Compound	Space group	System	Functional	Remark	Result
ferroelectric LiNbO3	R3c, rhombohedral	Cu-on-Li substitution	r2SCAN with HSE06 band edges	this method missed its lab check on levels	ZPL of the conduction-band-to-defect transition (initial charge state +2) 2.99 eV; Franck–Condon shift for electron capture at charge +2 0.98 eV; mean energy of the phonons coupled to electron capture by a center of charge +2 64 meV; Huang–Rhys factor S (lower bound, electron capture, q = +2) 15.2; classical NMP barrier (e⁻ capture, initial charge state +2) 1.04 eV; luminescence band width at room temperature for capture of an electron by the defect with charge +2 0.64 eV
ZnInGaO4	R3m, rhombohedral	Si-on-Ga substitution, ordered structure, charge state +1, phonon-carrier scattering neglected, defect concentration 1×10²⁰ cm⁻³, directionally averaged	PBEsol (partly with r2SCAN force constants) + T-matrix and Boltzmann transport	the same calculation in r2SCAN missed its lab check on dopants that give free carriers; the defect's scattering is probably a little low; the real, disordered material conducts heat much less well	lattice thermal conductivity at room temperature with defect scattering from force-constant changes only 22.3 W/m-K
Si + Br system (two neutral atoms in free space)	-	lowest-lying electronic state obtained	scalar-relativistic r2SCAN	-	ε_HOMO(R = 0.5 Å) -2.54 eV; ε_HOMO(R = 0.6 Å) -2.67 eV; ε_HOMO(R = 0.7 Å) -2.51 eV; ε_HOMO(R = 0.8 Å) -2.55 eV; ε_HOMO(R = 0.9 Å) -2.49 eV; ε_HOMO(R = 1 Å) -2.44 eV
amorphous SiO2 with one OH group to six Si (modelled as Si36O75H6)	-	one H2O molecule, at one cell's lowest site, centred 2.41 Å from the nearest atom of the undisturbed glass, closest contact O to H 1.65 Å	r2SCAN on r2SCAN+rVV10 geometries	not checked against measurements; the glass is a bond-switching model	gas insertion energy E_ins (w.r.t. the free gas, negative for binding) -0.66 eV
Ru(CH3NC(CH2)NCH3)(Me-amd) adsorbed on Ru(10-11)	-	Me-amd: N,N'-dimethylacetamidinate	rev-vdW-DF2	-	minimum Ru-Ru bond length between adsorbate and surface 2.58 Å; shortest adsorbate-to-substrate C–Ru bond distance 2.20 Å; shortest adsorbate-to-substrate N–Ru bond distance 2.04 Å; maximum C-C bond length within the adsorbate 1.51 Å; maximum Ru–N bond distance in the adsorbate 2.08 Å; maximum C–N bond distance in the adsorbate 1.48 Å
hydroxylated m-ZrO2(-111) surface (4.5 bridging OH/nm²)	-	reaction O-[C4H12NSi]* + Zr(NMe2)4 → O-Zr(NMe2)3* + [C4H12NSi]NMe2* (Zr(NMe2)4 = tetrakis(dimethylamido)zirconium) at a full inhibitor layer of bis(dimethylamino)dimethylsilane (bound by SiMe2(NMe2)2 + H* → SiC4H12N* + C2H7N; 2.3 per nm²), less one molecule per cell,, A = 1.33 nm², P = 10 Pa	transition-state theory on rev-vdW-DF2//r2SCAN+rVV10	not checked against measurements; an unconfirmed saddle; with estimated vibrations	log10 of the rate constant from the adsorbed state in s⁻¹ at 250 °C -23.5
V_O defect in amorphous In-Ga-Zn oxide, In/Ga/Zn = 5/1/6	-	162-atom model no. 5, E_F = E_CBM, chemical potential from ½O2	DD-PBE0	a learned potential made the glass; not checked against measurements	E_f at the most stable site (q = +2) 2.68 eV; E_f at the most stable site (q = 0) 2.72 eV
α-cristobalite SiO2(101) with 4.9 single silanols per nm²	-	band of the Hf-O stretch of OH bonded to Hf (one mode per cell) at the reacting site before the step Hf-O-H* + SiH3(NiPr2) → Hf-O-SiH3* + HNiPr2 (earlier: HfCl4 binds at O-H and loses Cl as HCl, then H2O replaces the grafted group's Cl with OH, releasing HCl (three times)), 1.6 nm² cell	r2SCAN+rVV10	such values missed their lab check in r2SCAN+rVV10; less sure, as it couples to atoms that were held	ν̃_harm 702 cm⁻¹; harmonic vibrational frequency upon H-to-D isotopic substitution 678 cm⁻¹
otherwise clean Ge(001)-2×1	-	reaction SiH3* → SiH2* + H* (decomposition of an adsorbed fragment; the group's H moves to a surface Ge atom that is bonded to its site, and its Si atom bonds to a surface Ge atom that is bonded to its site) at neighbouring atoms of two dimers in one row (Ge-SiH3 and Ge-H), 2.56 nm² cell	rev-vdW-DF2//r2SCAN+rVV10	not checked against measurements	E_rxn to the product, at the best site located 0.00 eV
(110) surface of molybdenum with a 2×1 superstructure of oxygen in threefold hollows at half-monolayer coverage	-	Cl atom (bonded to 3 Mo of the surface) of reacted HCl (split into Cl (on Mo) and H (on Mo)), areal coverage of 0.89 per square nanometer	RPBE ΔSCF on r2SCAN+rVV10 geometries	not checked against measurements; other products may be lower	BE(Cl 2p3/2) + Φ(adsorbate-free surface) − BE(Cl 2p3/2, Cl bonded to H in HCl gas) -3.56 eV
bare TiN(100) surface	-	surface N atom (bonded to 5 Ti, and to Ta of the adsorbate; 0.2 Å above the adsorbate-free surface's top heavy atom) beside intact adsorbed Ta(NMe2)5, areal coverage of 0.86 per square nanometer	PBEsol ΔSCF on r2SCAN+rVV10 geometries	its lab check passed, but had no case like this	BE(N 1s) relative to the Fermi edge with single-line experimental calibration 397.79 eV; N 1s binding energy shift relative to the substrate peak 0.35 eV
(0001) surface of β-Si3N4 terminated by OH (6.0 nm⁻²) and NH (6.0 nm⁻²)	-	etch step (*N)2(*NH)Si(OH) + H2O(g) → (*N)(*NH)Si(OH)2 + *NH (H2O breaking the Si-N back bond (to *N)), A_cell = 1.50 nm²	HSE06-D3(BJ)//r2SCAN+rVV10	not checked against measurements; the surface is metastable, as it has a lower form	adsorption energy ΔE_ads of the unreacted species (more negative = more strongly bound) -0.58 eV; E_rxn (product minus isolated reactants) 0.61 eV; reaction energy from separated reactants to product at the most favorable site found 0.11 eV
reaction Co(acac)3* → Co(acac)2* + acac* on Si-terminated CoSi2(111)	-	acac: acetylacetonate	rev-vdW-DF2	this method missed its lab check; DFT didn't follow the whole path	activation barrier relative to the adsorbed reactant 0.71 eV; TS energy vs. gas-phase reactant -0.22 eV
pristine tungsten (110) substrate	-	surface W atom (bonded to 10 W, and to 2 C of the adsorbate; 0.2 Å above the adsorbate-free surface's top heavy atom; one of 2 alike) beside intact adsorbed Mo(CO)6, areal coverage of 0.88 per square nanometer	r2SCAN+rVV10	at best metastable, as a reacted form is lower	smallest bond length d(W–W) 2.72 Å; longest W–W bond length 3.25 Å; minimum W–C bond distance to the adsorbed species 2.35 Å; W-C bond length to adsorbate (max) 2.36 Å
gaseous AlBr2⁺	-	singlet, cation of: aluminium dibromide	ωB97X-D3(BJ)	-	Hirshfeld charge q(Al) 0.83 e; Hirshfeld net atomic charge on each bromine 0.08 e
gas-phase reaction SiMe3(OSiH3) → SiMe3 + OSiH3	-	-	ωB97M-V//PBE0-D3(BJ)	not checked against measurements	reaction enthalpy for bond cleavage at 298 K 572.3 kJ/mol; Gibbs free energy of reaction at 298 K and 1 bar 524 kJ/mol; Gibbs free energy of reaction at 500 K and 1 bar 488 kJ/mol; Gibbs free energy of reaction at 700 K and 1 bar 453 kJ/mol
the product complex of the gas-phase ligand exchange MoO2Cl2 + Al(C2H5)3 → MoO2(C2H5)Cl + Al(C2H5)2Cl	-	singlet	PW6B95-D3(BJ)//ωB97X-D3(BJ)	not checked against measurements	enthalpy relative to the separated reactants at 298 K -180.8 kJ/mol
HfO2 in the monoclinic P21/c structure with 3.12% O-site vacancies, uncompensated	-	epitaxially constrained to the polar phase's +2% biaxially strained (111) plane, in its own most stable orientation, Hf32O62 cell	PBEsol	not checked against measurements	shortest axis of the pseudocubic unit cell 4.915 Å; intermediate pseudo-cubic cell parameter 5.087 Å; longest pseudocubic lattice constant 5.298 Å
SiCl3N(CH3)2* → SiCl2N(CH3)2* + Cl* on C49 TiSi2(021) (Si-terminated, a < c < b setting)	-	-	optB88-vdW//rev-vdW-DF2	not checked against measurements	energy change of the surface reaction, each species adsorbed on its own -0.90 eV
gas-phase dissociation BH2Ph → BHPh + H	-	-	r2SCAN-D4//ωB97X-D3(BJ)	not checked against measurements	BDE(0 K) 4.29 eV
Ta(CH3O)* + CH3O* formation from Ta(CH3O)2* on the (10-11) plane of ε-TaN with a terminating N layer	-	-	r2SCAN+rVV10//rev-vdW-DF2	the same calculation in rev-vdW-DF2 missed its lab check	activation barrier relative to the adsorbed reactant 0.91 eV
gaseous BH(SMe)	-	name: hydrido(methanethiolato)boron	ωB97M-V//ωB97X-D3(BJ)	not checked against measurements	EA_ad 0.71 eV
interstitial O atom beneath the Nb(110) surface	-	1.6 oxygen atoms per nm², in the most stable of the sites lying up to 2.15 Å under the surface	RPBE on rescaled rev-vdW-DF2 geometries	the same calculation in rev-vdW-DF2 missed its lab check on pure metals	oxygen absorption energy from H2O gas with release of H2 gas (positive = endothermic) -0.46 eV; energy difference ΔE with respect to O at the surface adsorption site 1.67 eV
(010) β-Ga2O3 hydroxylated to 5.8 bridging and 5.8 terminal OH/nm²	-	C atom (in C2H5S; bonded to 3 H and C) of the adsorbed product of the step OH* + EtSH → SEt* + H2O, areal coverage of 0.73 per square nanometer	HSE06 ΔSCF on r2SCAN+rVV10 geometries	its lab check passed, but had no case like this; the product may have lower forms	C 1s core ionization energy (relative to the vacuum level of the surface with no adsorbate, calibrated using one experimental peak) 289.87 eV
amorphous HfO2 with 6.7 OH per nm²	-	reaction O-H* + Ru(EtCp)2 → O-Ru(EtCp)* + EtCpH (Ru(EtCp)2 = bis(ethylcyclopentadienyl)ruthenium) at a full inhibitor layer of butylphosphonic acid (bound by BuPO3H2 + OH* → PC4H10O3* + H2O; 3.3 per nm²), less one molecule per cell,, 1.19 nm² cell, gas at 10 Pa	transition-state theory on ωB97M-V//r2SCAN+rVV10	not checked against measurements; an unconfirmed saddle; one patch of a glass that a learned potential made; with estimated vibrations	log10 of the site-normalised net rate (s⁻¹) at 150 °C, parallel reactions not considered -15.6; log10 of the site-normalised net rate (s⁻¹) at 250 °C, parallel reactions not considered -11.1; log10 of the site-normalised net rate (s⁻¹) at 350 °C, parallel reactions not considered -9.5
CH3C(CH3)(O)N(ads) → CH3C(CH3)O(ads) + N(ads) on the Cu(111) surface	-	-	harmonic transition-state theory on rev-vdW-DF2	this method missed its lab check on barriers	log10 k_fwd (s⁻¹) at 200 °C 6.3; log10 k_fwd (s⁻¹) at 300 °C 7.6; log10 k_fwd (s⁻¹) at 400 °C 8.6; log10 of the reverse rate constant in s⁻¹ at 300 °C, per site at unit coverages 11.5
wurtzite ZnO	P63mc	F on O's site next to a vacancy of O, charge +1, Cs symmetry	HSE06 at r2SCAN's lattice	-	⟨d(F–Zn)⟩ over 3 Zn neighbors of the defect F 2.141 Å
polar orthorhombic (Pca21) ZrO2 with Ce on 12.5% of the cation sites	-	film orientation (111), biaxial strain 0%, alloy model: one Zr28Ce4O64 SQS, domain state: single, tensor axes: 1 = long axis, 3 = P direction from the fluorite reference	LDA	not checked against measurements	33 component of the piezoelectric stress tensor e -1.79 C m⁻²; 31 component of the piezoelectric stress tensor e -0.79 C m⁻²; 32 component of the piezoelectric stress tensor e -1.47 C m⁻²; 15 component of the piezoelectric stress tensor e -0.05 C m⁻²; 24 component of the piezoelectric stress tensor e 0.81 C m⁻²
Si-terminated C49 ZrSi2(110) with a flat, clean surface	-	cut with its top layer 0.37 Å above the next (Si) layer, primitive surface cell	r2SCAN	not checked against measurements	fraction of electrons reflected into a different band 0.22
LuCu2Si2	I4/mmm, tetragonal	after r2SCAN structural relaxation	LAK + Boltzmann transport with a constant mean free path	the same calculation in r2SCAN missed its lab check	low-field Hall coefficient R_0 for H ∥ a at T = 295 K 2.37 ×10⁻¹⁰ m³/C; ordinary Hall coefficient R_0 in the low-field limit (T = 295 K, H ∥ c, negative for electrons) 0.893 ×10⁻¹⁰ m³/C; direction-averaged initial slope dρ_H/dB of the ordinary Hall resistivity at 295 K (negative if electron-like) 1.88 ×10⁻¹⁰ m³/C
4H-SiC	P63mc, hexagonal	H interstitial paired with a N-on-C substitution, 4H polytype, charge +1, spin 1/2, on the quasi-cubic site of C, about Cs symmetry, nucleus: N with 4 Si at 1.89 to 1.92 Å, part of the defect, 2.3 Å from the atom with the most spin	PBEsol on HSE06 geometries	this charge is never the stable one	¹⁴N isotropic hyperfine coupling constant 8.23 MHz; b(¹⁴N) in A∥ = a + 2b 1.02 MHz; ¹⁴N nuclear quadrupole coupling constant -0.14 MHz; spin-up minus spin-down electron count in the atom's Voronoi cell 0.021 electrons
gaseous Hf(MeCp)2Me⁺	-	singlet, cation of: methylbis(methylcyclopentadienyl)hafnium	ωB97X-D3(BJ)	-	E_ZPE 7.104 eV